Simulation summary

[HSE06 hybrid DFT] GaIn3As3Sb (Pmm2), substitutional germanium on the arsenic site (next to 2 Ga and 2 In), 1-in-12 replacement: theoretical gap between filled and empty levels = 0.000 eV
[ωB97X] BiHgRbBr6 (P312), neutral fluorine at an interstitial site, 27 atoms per supercell: theoretical gap between filled and empty levels = 5.791 eV, net spin moment of the cell = 1 μB, largest spin moment on one atom = 0.332 μB
[PBEsol+D3(BJ)] Si6C5Ge (C222), neutral silicon on the germanium site, 48 atoms per supercell: theoretical gap between filled and empty levels = 0.141 eV
[DD-RSH-CAM] MgCN2 (P63/mmc), Au substituting for Mg, 1 in 18: theoretical gap between filled and empty levels = 3.372 eV, net spin moment of the cell = 1 μB, largest spin moment on one atom = 0.525 μB